First-principles data

β-MoSi2 [P6222], Cl on Si's site
functional: HSE06
remark: this charge state isn't settled
distance from the Cl atom to its nearest neighbour, Mo (charge +1): 2.38 Å
displacement of the Cl atom from the lattice site (charge +1): 0.33 Å
distance from the Cl atom to its nearest neighbour, Mo (charge -1): 2.42 Å
displacement of the Cl atom from the lattice site (charge -1): 0.34 Å
distance from the Cl atom to its nearest neighbour, Mo (charge -3): 2.35 Å
displacement of the Cl atom from the lattice site (charge -3): 0.34 Å